First-principles data

Compound & Symmetry & Case & Method & Result \\
\hline
PtSe2O8 & C2/m, #12 & same cell size and shape as PtS2O8 & r2SCAN+rVV10 & shear modulus (Hill average) 17.66 GPa; Young's modulus (Hill average) 46.61 GPa; Poisson's ratio (Hill average) 0.320 \\
Pb4CdSeTe4 & I4/mmm, #139 & - & r²SCAN & volume 33.0 Å³/atom \\
W2MoSe6 & P-6m2, #187 & pressurized to 1 GPa & rev-vdW-DF2 & hole mass (harmonic mean over directions) 0.958 m_e \\
RbCrSe2 & C2/c, #15 & - & r²SCAN & hole mass (harmonic mean over directions) 1.728 m_e; largest spin moment on one atom 2.318 μB \\